DFT results

(0001) surface of β-Si3N4 bearing 6.0 Si-H and 6.0 NH per nm², recoil ejection of SiH from the surface, SiH with 3 Si-N bonds to the surface given a translational kick straight out along the normal, its Si starting 1.16 Å under the highest atom, in a 1.50 nm² cell at 0 K by r2SCAN => ⟨d(Si-N)⟩ to the surface before the kick 1.72 angstrom, Si-H bond length within the group before the kick 1.48 angstrom, net Bader (AIM) charge on the group in the pre-recoil state 2.30 e, Bader partial charge on the recoil silicon atom before it is kicked 2.97 e, pre-recoil average Bader net charge of the nitrogen atoms bonded to it -2.20 e